Computed values

niobium subnitride (P-31m), palladium substitutional on nitrogen, the lowest of the inequivalent sites
functional: PBEsol on r2SCAN geometries
remark: not checked against measurements
solution energy of Pd relative to bulk Pd and N2: 7.46 eV

aluminum monophosphide (F-43m), brittle cleavage parallel to the (110) crystallographic plane, cut between atomic planes 1.94 Å apart, with Al and P outermost on both sides
functional: r²SCAN
unrelaxed separation energy at an opening displacement of 0.15 Å: 0.082 J m⁻²
unrelaxed separation energy at an opening displacement of 0.3 Å: 0.283 J m⁻²
unrelaxed separation energy at an opening displacement of 0.45 Å: 0.551 J m⁻²
unrelaxed separation energy at an opening displacement of 0.6 Å: 0.850 J m⁻²
unrelaxed separation energy at an opening displacement of 0.64 Å: 0.932 J m⁻²
unrelaxed separation energy at an opening displacement of 0.8 Å: 1.255 J m⁻²

near-interface V_Ga for SiO2 on polar-face GaN, 5.9 Å into the GaN from interface 1, the Ga face, (0001), of GaN against SiO2, at a site bonded to 4 N
functional: TASK
remark: one site in one model; a metastable level in HSE06; the defect moves or rebonds away from this site; not converged with the cell's size; an unsure charge correction; the same calculation in HSE06 missed its lab check
(+3/0) charge transition level above the VBM of GaN: 0.11 eV

Ir(C2H4) on Ir(111) with 5.8 preadsorbed N atoms per nm², 1.03 nm² cell
functional: rev-vdW-DF2
shortest adsorbate-surface Ir-Ir bond length: 2.64 Å
length of the longest Ir-C bond within the adsorbed species: 2.15 Å
carbon–hydrogen bond length in the adsorbate: 1.09 Å
intra-adsorbate C–C bond length: 1.42 Å

the reaction H2O* → OH* + H* on Mo(321) precovered with 7.2 Cl per nm², 1.11 nm² cell
functional: harmonic transition-state theory on rev-vdW-DF2
remark: this method missed its lab check on clean surfaces' barriers
log10(kf/s⁻¹) at 200 °C: 11.4
log10(kf/s⁻¹) at 300 °C: 11.6
log10(kf/s⁻¹) at 400 °C: 11.8
log₁₀(k_−1/s⁻¹), reverse step, per site with θ = 1 for each reacting adsorbate, T = 300 °C: -0.1

pristine AlN(10-10), ordered monolayer of the carboxylic acid C7HF5O2 (R-COOH → RCOO* + H*, R = pentafluorophenyl, H* on a surface anion), 4.32 molecules per nm², 2 per cell
functional: optB88-vdW on rev-vdW-DF2 geometries
remark: not checked against measurements
reaction energy per molecule relative to the uncoated surface and gas-phase molecules (negative = favorable): -4.76 eV

the reaction Ti(CH3)2Cp2* → Ti(CH2)(CH3)Cp2* + H* on Si-terminated C54-TiSi2(111) precovered with 5.5 I per nm², 1.82 nm² cell
functional: harmonic transition-state theory on RPBE//rev-vdW-DF2
remark: the layer rearranges into a higher form than its reference, and a lower one may exist; may be too fast, as any rise to the separated fragments isn't counted
log₁₀ of the reaction probability per gas-surface collision at 300 °C, without blocking by the layer: -29.3

amorphous InGaZnO4 with 6.9 OH per nm², band of the bend of OH bonded to two Zn (the lower in wavenumber of 2 such; one mode per cell) at the reacting site after the step O-AlCl2* + H2O → O-AlCl(OH)* + HCl (earlier: AlCl3 monomer binds at O-H and loses Cl as HCl), 1.2 nm² cell
functional: r2SCAN+rVV10
remark: not checked against measurements; one small patch, and a learned potential made the glass; noisy force constants; the product may have lower forms
infrared intensity per cell for polarization perpendicular to the surface: 18 km/mol